1. InP (space group F-43m) doped with 3.1×10²⁰ cm⁻³ Cd occupying 1.56% of the In sublattice, periodically arranged neutral impurities, cell dimensions from r2SCAN+rVV10 for the undoped crystal, no spin-orbit interaction: TASK on r2SCAN geometries (remark: not checked against measurements) computed bandgap of the undoped material 1.814 eV
2. C2/m β-Ga2O3 with 5.56% S-for-O substitution (3.2×10²¹ dopants per cm³), periodic array of neutral dopants, site beside 3 Ga (1 of them tetrahedral), at the undoped r2SCAN lattice, no spin-orbit coupling: LAK on r2SCAN geometries (remark: not checked against measurements) computed bandgap of the undoped material 3.246 eV, computed energy gap between the highest occupied and lowest unoccupied bands of the doped cell on the k-point mesh 2.842 eV
3. Si3Ge (P-4m2) with P on 0.694% of the Si sites (2.5×10²⁰ cm⁻³), ordered alloy, periodic array of neutral dopants, site beside 4 Si, at the undoped r2SCAN lattice, site symmetry -42m, no spin-orbit coupling: TASK on r2SCAN geometries (remark: not checked against measurements) computed bandgap of the undoped material 0.756 eV
4. SiGe:Al (F-43m, [Al] = 1.5×10²¹ cm⁻³, 6.25% of the Ge sublattice), chemically ordered alloy, periodic neutral impurities, r2SCAN lattice of the undoped host, spin-orbit coupling neglected: LAK on r2SCAN geometries (remark: not checked against measurements) computed bandgap of the undoped material 1.112 eV
5. B-doped diamond (Fd-3m) with [B] = 2.8×10²¹ cm⁻³ (1.56 at.% on C sites), periodic neutral impurities, r2SCAN lattice of the undoped host, spin-orbit coupling neglected: TASK on r2SCAN geometries (remark: not checked against measurements) computed bandgap of the undoped material 4.302 eV
6. heavily selenium-doped ZnO (P63mc, 6.25% of the oxygen replaced, 2.6×10²¹ dopant atoms/cm³), periodic neutral impurities, r2SCAN lattice of the undoped host, spin-orbit coupling neglected: r2SCAN (remark: not checked against measurements) computed bandgap of the undoped material 1.232 eV, computed energy gap between the highest occupied and lowest unoccupied bands of the doped cell on the k-point mesh 0.749 eV
7. Si3Ge in the P-4m2 structure with 2.08% substitution of Si by Ga (7.5×10²⁰ cm⁻³), ordered alloy, periodic array of neutral dopants, site beside 2 Si and 2 Ge, at the undoped r2SCAN lattice, site symmetry mm2, no spin-orbit coupling: HSE06 on r2SCAN geometries (remark: not checked against measurements) computed bandgap of the undoped material 0.907 eV
8. Ge (Fd-3m) with Sn on 1.85% of the Ge sites (8.1×10²⁰ cm⁻³), periodic array of neutral dopants, at the undoped r2SCAN lattice, no spin-orbit coupling, conduction band edge taken at L: HSE06 on r2SCAN geometries (remark: not checked against measurements; the band edge that is followed isn't the host's outermost in this method) computed bandgap of the undoped material 0.752 eV
9. InGaZnO4 (space group R3m) doped with 1.4×10²¹ cm⁻³ Ti on 11.1% of the In sites, layered Ga/Zn ordering, periodically repeated neutral impurities, r2SCAN lattice of the pure host crystal, spin-orbit coupling not included: LAK on r2SCAN geometries (remark: not checked against measurements) computed bandgap of the undoped material 1.981 eV
10. heavily tin-doped ZnO (P63mc, 6.25% of the zinc replaced, 2.6×10²¹ dopant atoms/cm³), periodic neutral impurities, r2SCAN lattice of the undoped host, spin-orbit coupling neglected: HSE06 on r2SCAN geometries (remark: not checked against measurements) computed bandgap of the undoped material 2.514 eV, computed energy gap between the highest occupied and lowest unoccupied bands of the doped cell on the k-point mesh 1.510 eV
11. In2O3 (Ia-3) with Tl on 3.12% of the In sites (9.5×10²⁰ cm⁻³), periodic array of neutral dopants, site beside 6 O, at the undoped r2SCAN lattice, site symmetry 2, no spin-orbit coupling: HSE06 on r2SCAN geometries (remark: not checked against measurements) computed bandgap of the undoped material 2.587 eV
12. InGaZnO4 (space group R3m) doped with 3.1×10²¹ cm⁻³ Ta on 25% of the Zn sites, layered Ga/Zn ordering, periodically repeated neutral impurities of Cs symmetry, r2SCAN lattice of the pure host crystal, spin-orbit coupling not included: HSE06 on r2SCAN geometries (remark: not checked against measurements) computed bandgap of the undoped material 2.996 eV
13. Si3Ge in the P-4m2 structure with 2.08% substitution of Si by Sn (7.5×10²⁰ cm⁻³), ordered alloy, periodic array of neutral dopants, site beside 2 Si and 2 Ge, at the undoped r2SCAN lattice, site symmetry mm2, no spin-orbit coupling: r2SCAN (remark: not checked against measurements) computed bandgap of the undoped material 0.553 eV
14. phosphorus-doped 4H-SiC (P6_3mc) containing 1.0×10²¹ cm⁻³ of substitutional P_C (2.08% of that sublattice), dopants: neutral and periodic, site: hexagonal, neighbors: 4 Si, lattice: undoped r2SCAN, site symmetry: 3m, SOC: off: HSE06 on r2SCAN geometries (remark: not checked against measurements) computed bandgap of the undoped material 3.136 eV
15. Si-doped SnO2 (P42/mnm, 6.25% of Sn sites substituted, 1.7×10²¹ cm⁻³), periodic neutral impurities, r2SCAN lattice of the undoped host, spin-orbit coupling neglected: TASK on r2SCAN geometries (remark: not checked against measurements) computed bandgap of the undoped material 2.658 eV, computed energy gap between the highest occupied and lowest unoccupied bands of the doped cell on the k-point mesh 2.383 eV
16. GaAs (space group F-43m) doped with 8.1×10²⁰ cm⁻³ Be occupying 3.7% of the Ga sublattice, periodic neutral impurities, r2SCAN lattice of the undoped host, spin-orbit coupling neglected: r2SCAN (remark: not checked against measurements) computed bandgap of the undoped material 0.926 eV